- Q³ α-cristobalite SiO2(101) surface (4.9 SiOH nm⁻²), band of the torsion of NH2 bonded to Mo (mixed with the skeletal bend at Mo bonded to two Cl, N and two O; wag of NH2 bonded to Mo; one mode per cell) at the reacting site after the step O-MoOCl3* + NH3 → O-MoOCl2(NH2)* + HCl (earlier: MoOCl4 binds at O-H and loses Cl as HCl), lateral cell size 1.6 nm²: r2SCAN+rVV10 (remark: the product may have lower forms; less sure, as it couples to atoms that were held) contribution of the assigned motion to the band 49 %